DFT results

Calculations on an O atom (bonded to 3 In; 2.07 Å from the defect) at interstitial H (charge +1; as a hydroxyl; nearest metals Zn at 2.3 Å, Zn at 2.5 Å, In at 2.7 Å, Zn at 2.7 Å and In at 2.9 Å) in amorphous In-Zn oxide (In:Zn = 1:1) with HSE06 on r²SCAN geometries (remark: such values missed their lab check; a learned potential made the glass; includes a lasting rearrangement of the glass) yield a quadrupole coupling C_Q of ¹⁷O of 5.43 MHz. With LAK on r²SCAN geometries, we obtain for an O atom (bonded to 3 In and 1 Zn at 1.92 to 2.39 Å) in amorphous mixed oxide of indium, gallium and zinc in the atomic proportions 1:2:1 (defect-free, melt-quenched sample 3) (remark: such values missed their lab check; a learned potential made the glass; the sign means little, as η is near 1) a quadrupole coupling C_Q of ¹⁷O of -1.90 MHz. Calculations on an O atom (bonded to 3 Ga; 2.93 Å from the defect) at an O vacancy (charge +2; the missing O was bonded to 1 Ga and 3 Zn; nearest metals Ga at 2.1 Å, Zn at 2.2 Å, Zn at 2.2 Å, Zn at 2.2 Å and Ga at 3.0 Å) in non-crystalline Ga-Zn oxide of metal composition Ga:Zn = 1:1 with LAK on r²SCAN geometries (remark: such values missed their lab check; a learned potential made the glass; includes a lasting rearrangement of the glass) yield a quadrupole coupling C_Q of ¹⁷O of 4.69 MHz. Calculations on an O atom (bonded to 2 In and 2 Zn; 3.39 Å from the defect) at an O vacancy holding one H (charge -1; as H on metal; the missing O was bonded to 1 In, 2 Ga and 1 Zn; nearest metals Zn at 1.6 Å, In at 2.0 Å, Ga at 2.3 Å, In at 3.2 Å and Ga at 3.4 Å) in amorphous InGaZnO4 of low density (5.24 g/cm³) with HSE06 on r²SCAN geometries (remark: such values missed their lab check; a learned potential made the glass; it may ionize in a larger cell; metals trap two of the electrons, and in HSE06 such forms are almost never as stable as charge +1) yield a quadrupole coupling C_Q of ¹⁷O of 4.02 MHz. Calculations on an O atom (bonded to 3 In at 2.01 to 2.37 Å) in non-crystalline In-Zn oxide of metal composition In:Zn = 2:1 (defect-free, melt-quenched sample 1) with HSE06 on r²SCAN geometries (remark: such values missed their lab check; a learned potential made the glass) yield a quadrupole coupling C_Q of ¹⁷O of 5.34 MHz. Calculations on an O atom (bonded to 1 In, 1 Ga and 1 Zn; 2.80 Å from the defect) at interstitial H (charge -1; as a hydroxyl; nearest metals Zn at 2.5 Å, In at 2.7 Å, Ga at 2.7 Å, Ga at 2.9 Å and Ga at 3.0 Å) in amorphous mixed oxide of indium, gallium and zinc in the atomic proportions 2:1:2 with HSE06 on r²SCAN geometries (remark: such values missed their lab check; a learned potential made the glass; it may ionize in a larger cell; metals trap two of the electrons, and in HSE06 such forms are almost never as stable as charge +1; includes a lasting rearrangement of the glass) yield a quadrupole coupling C_Q of ¹⁷O of 4.15 MHz. Calculations on an O atom (bonded to 4 Zn; to 1 In and 4 Zn without the defect; 2.71 Å from the defect) at interstitial H (charge -1; as H on metal; nearest metals Zn at 1.7 Å, Zn at 1.8 Å, In at 2.7 Å, Zn at 2.7 Å and Zn at 2.9 Å) in non-crystalline In-Zn oxide of metal composition In:Zn = 1:3 with HSE06 on r²SCAN geometries (remark: such values missed their lab check; a learned potential made the glass; usually not the lowest form at this charge) yield a quadrupole coupling C_Q of ¹⁷O of 3.86 MHz. Calculations on an O atom (bonded to 2 In and 2 Ga; 3.39 Å from the defect) at an O vacancy (charge 0; the missing O was bonded to 2 In and 1 Ga; nearest metals In at 1.5 Å, In at 1.8 Å, Ga at 1.9 Å, Ga at 3.5 Å and In at 3.6 Å) in non-crystalline In-Ga oxide of metal composition In:Ga = 2:1 with LAK on r²SCAN geometries (remark: such values missed their lab check; a learned potential made the glass; the sign means little, as η is near 1) yield a quadrupole coupling C_Q of ¹⁷O of -2.84 MHz. Calculations on an O atom (bonded to 1 In, 1 Ga and 2 Zn at 1.88 to 2.16 Å) in amorphous mixed oxide of indium, gallium and zinc in the atomic proportions 2:2:1 (defect-free, melt-quenched sample 2) with LAK on r²SCAN geometries (remark: such values missed their lab check; a learned potential made the glass) yield a quadrupole coupling C_Q of ¹⁷O of 2.05 MHz. With r²SCAN with semicore states, we obtain for an O atom (bonded to 4 Zn at 1.93 to 1.99 Å) in amorphous In-Ga-Zn oxide (In:Ga:Zn = 1:1:4) (defect-free, quenched sample 4) (remark: such values missed their lab check; a learned potential made the glass) a quadrupole coupling C_Q of ¹⁷O of -2.53 MHz. Calculations on an O atom (bonded to 2 Ga and 1 Zn; 3.17 Å from the defect) at an O vacancy (charge 0; the missing O was bonded to 2 Ga and 2 Zn; nearest metals Ga at 1.4 Å, Ga at 1.6 Å, Zn at 2.1 Å, Zn at 2.6 Å and Ga at 3.4 Å) in non-crystalline Ga-Zn oxide of metal composition Ga:Zn = 2:1 with LAK on r²SCAN geometries (remark: such values missed their lab check; a learned potential made the glass) yield a quadrupole coupling C_Q of ¹⁷O of 4.81 MHz. With DFT (r2SCAN), we obtain for an O atom (bonded to 3 Ga; 3.57 Å from the defect) at interstitial H (charge -1; as a hydroxyl; nearest metals Ga at 2.4 Å, Ga at 2.5 Å, Ga at 2.5 Å, Ga at 2.6 Å and Ga at 2.7 Å) in amorphous Ga2O3 (remark: such values missed their lab check; a learned potential made the glass; metals trap two of the electrons, and in HSE06 such forms are almost never as stable as charge +1; includes a lasting rearrangement of the glass) a quadrupole coupling C_Q of ¹⁷O of 5.02 MHz and a field-gradient asymmetry η of 0.59.